According to PBEsol, orthorhombic La4CoSb2 (space group Cmmm) has a shear sound speed (polycrystalline) of 1.820 km/s and a Debye temperature from elastic wave velocities of 198.8 K.
At the r²SCAN level, a vanadium substitutional on Co in L12-ordered CoPt3 (1 in 8) (remark: doubtful: it includes the strain energy of another functional's geometry) shows a substitution energy of -1.65 eV.
According to SevenNet-0 (machine-learned potential), hexagonal Co2PdNi (space group P-6m2) has a modulus of rigidity (Hill average) of 63.11 GPa, a Young's modulus (Voigt–Reuss–Hill average) of 173.9 GPa, a second-order elastic constant C11 of 349.1 GPa, a second-order elastic constant C12 of 229.6 GPa, a second-order elastic constant C13 of 137.9 GPa and a second-order elastic constant C33 of 419.0 GPa.
According to MVS, a S substitutional on Se (site 1 of 3) in monoclinic Sc8As3Se4 (space group C2/m) (25% S) has a density of states within about 0.4 eV of the Fermi energy of 0.450 states/eV per atom.
According to r2SCAN+rVV10, a Zn substitutional on Al (12-fold site) in cubic Ti6Ni7Al16 (space group Fm-3m) (1 in 16) has a substitution energy of 0.57 eV.
According to PBEsol, beta-dichromium nitride (10-10) (16.3 Å film) has a WF of 4.41 eV. When Cr2N (P-31m) is measured, the work function is 3.45 eV (film, 298 K, ion-plasma coating on steel, glow-discharge cleaned, contact potential difference).
According to r2SCAN+rVV10, Li substituting for Mg in Mg2MnO3 (space group C2/m) (1 in 8) has a net magnetic moment of the simulation cell (spin only) of 1 μ_B and a largest single-site spin moment (m_max) of 4.310 μ_B.
At the r2SCAN+D3(BJ) level, a 2D form of monoclinic BiSb3Se4Te2 (space group Cm) (1 layer) shows a calculated bandgap of 1.14 eV.
According to PBEsol, a Se substitutional on As (site 2 of 2) in triclinic ordered In0.5Ga0.5As0.375Sb0.625 (space group P1) (1 in 6) has a calculated energy gap between occupied and unoccupied states of 0.000 eV.
At the r²SCAN level, a Cu substitutional on Mg in tetragonal Mg2Ga5 (space group I4/mmm) (1 in 12) shows a density of states within about 0.4 eV of the Fermi energy of 0.246 states/eV per atom.
At the PBEsol level, a W substitutional on vanadium in rhombohedral VAl2B2O7 (space group R32) (1 in 4) shows a net magnetic moment of the simulation cell (spin only) of 11 μ_B and a largest single-site spin moment (m_max) of 2.324 μ_B.
According to r²SCAN, monoclinic ordered NbRhAs0.75P0.25 (space group Pm) has a shear sound speed (polycrystalline) of 2.839 km/s and a Debye temperature from elastic wave velocities of 383.9 K.
According to r²SCAN, a 2D form of rhombohedral Ag2TcBr6 (space group R-3) (2 layers) has a WF of 6.04 eV.
At the r2SCAN-L level, a neutral Zr-on-Mg antisite defect (site 4 of 5) in tetragonal CaMg14Zr (space group P4/mmm) (32-atom cell, from the pure elements) (remark: doubtful: it includes the strain energy of another functional's geometry) shows an energy of formation of 0.18 eV.
At the PET-OMAD-S (machine-learned potential) level, a Ba substitutional on Ca in tetragonal CaTiNbIr2 (space group I-4m2) (1 in 5) shows a substitution energy of 0.89 eV.
At the r²SCAN level, the (010) surface of BaSr2FeO5 (space group Immm) (8.8 Å film) shows a mean nearest-neighbour distance of 2.108 Å, a film thickness measured between the outermost atomic centers of 8.294 Å and a shortest interatomic distance of 1.778 Å.
According to SOGGA, a Zr substitutional on Ca in monoclinic calcium tungsten oxide (CaWO4) (space group C2/c) (1 in 4) (remark: doubtful) has a net magnetic moment of the simulation cell (spin only) of 0.281 μ_B and a largest single-site spin moment (m_max) of 0.201 μ_B.
At the PBEsol+DMFT level, triclinic Ta10Nb3 (space group P-1) shows a maximum dynamically screened moment of a d shell in the paramagnetic state of 0.144 μ_B, a largest equal-time local magnetic moment of any d shell of 1.734 μ_B and a m*/m_band of 1.028.
At the rev-vdW-DF2 level, monoclinic Sb2OSSe (space group C2/m) shows a bulk modulus of 29 GPa.
At the HISS level, a (100)-oriented slab of BaAgSb (about 7 Å thick (on the ordered crystal's own axes), with Cu for the outermost Ag) shows a magnetization M of 0.01 μB/atom.
At the PBEsol level, rhombohedral Hf6InN (space group R-3) shows a density of states within about 0.4 eV of the Fermi energy of 0.817 states/eV per atom.
At the HSE06 level, a Zn substitutional on Li in cubic Li2CaGe (space group Fm-3m) (1 in 32) (remark: doubtful) shows a calculated largest gap near E_F of 0.229 eV and a calculated energy gap between occupied and unoccupied states of 0.000 eV.
According to PBEsol, a (110) film of TiVO4 (about 14 Å thick ({112} on the underlying tetragonal axes), with S for the outermost O) has a mean nearest-neighbour distance of 1.862 Å, an out-of-plane distance between the outermost atoms of 14.50 Å and a distance from a substituent to the closest unsubstituted atom of the slab of 2.124 Å.
At the r2SCAN+rVV10 level, tetragonal SrCo2N2 (space group I4/mcm) shows an average volume per atom of 14.7 A^3/atom.
At the r²SCAN level, a neutral Zr vacancy defect in C15 ZrMo2 (space group Fd-3m) (24-atom cell) shows an average outward relaxation of the first-neighbor shell around the defect of -0.012 Å and a maximum change in position of a host atom of 0.018 Å.
According to HSE06, VWMoRu (space group F-43m) (remark: doubtful: it includes the strain energy of another functional's geometry) has a heat of formation of -0.11 eV/atom.
At the PBEsol level, orthorhombic K2PdS2 (space group Cmc21) shows an average volume per atom of 24.3 A^3/atom.
At the r²SCAN level, orthorhombic Au2Sn2Sb (010) (space group Cmc21) (18.8 Å film) shows a mean nearest-neighbour distance of 2.744 Å, a film thickness measured between the outermost atomic centers of 17.93 Å and a shortest interatomic distance of 2.684 Å.
According to rVV10, a neutral O vacancy defect (site 1 of 2) in triclinic PdO2F2 (space group P-1) (30-atom cell) has a calculated largest gap near E_F of 0.479 eV and a calculated energy gap between occupied and unoccupied states of 0.479 eV.
According to DD-r2SCANH, a neutral La vacancy defect (site 2 of 2) in rhombohedral NaLa2NbO6 (space group R3) (30-atom cell) has a calculated energy gap between occupied and unoccupied states of 3.006 eV, a net magnetic moment of the simulation cell (spin only) of 3 μ_B and a largest single-site spin moment (m_max) of 0.730 μ_B.
According to LDA, cubic NiBi2 (110) (space group Pa-3) (4.6 Å film) (remark: doubtful: it includes the strain energy of another functional's geometry) has a surface formation energy of 0.53 J/m².
According to r2SCAN+SOC, the (110) surface of RhPt5Pd4 (space group P4/mmm) (3.9 Å film) (remark: doubtful: it includes the strain energy of another functional's geometry) has a surface formation energy of 2.03 J/m².